Computed values

Compound & Space group & Case & Theory & Mean atomic volume [Å³ per atom] \\
\hline
ordered In₀.₈Al₀.₂N & Imm2, #44 & uniaxial [010] strain of +2.4% & GFN1-xTB (tight binding) & 16.4 \\
NaAgF₂ & P2₁/m, #11 & uniaxial [100] strain of +1% & r2SCAN meta-GGA & 13.4 \\